Computed values

a single Ir adatom on Ir(111) with Mg in a quarter of its top layer by r2SCAN+rVV10 (remark: the added element's arrangement is assumed) → d_min(adatom–Ir) at the saddle point of the lowest-energy hopping path 2.33 Å, adatom height at the transition state of the easiest hop, relative to the clean surface's outermost atom 1.42 Å, Bader charge at the transition state for the most favourable hop -0.43 e, magnitude of the adatom's Hirshfeld spin moment at the transition state of the lowest-barrier hop 0.97 μ_B